When [Zn(OH)$_{3}$(H$_{2}$O)]⁻ dissolved in water (distorted tetrahedral, singlet) is calculated with ωB97M-V/SMD//B3LYP-D4 with no outer waters, the min. Zn–O(hydroxo) Wiberg bond order (WBO) is 0.21, the maximum zinc–hydroxide bond order (Wiberg) is 0.22 and the Zn–O(H2O) WBI is 0.08.